| Formula | Space group | Theory | Remark | net magnetic moment μ [μB/atom] |
|---|---|---|---|---|
| praseodymium diphosphide | P2_1/c | PBE | 4f moments left out | 0.00 |